Calculated properties

Formula & Symmetry & Case & Method & Remark & Result \\
\hline
tetragonal ZnSb$_2$O$_4$ (zinc antimonite) & P4$_2$/mbc & Ni substitutional on Zn (NiZn) & r²SCAN with HSE06 band edges & - & unpaired electrons (charge +1) 1; unpaired electrons (charge 0) 2 \\
β-potassium borohydride & - & interstitial B ($\mathrm{B_{i}}$) & r²SCAN with HSE06 band edges & further charges may be stable & unpaired electrons (charge +3) 0.00; unpaired electrons (charge +1) 0.00; unpaired electrons (charge 0) 1; unpaired electrons (charge -1) 0.00 \\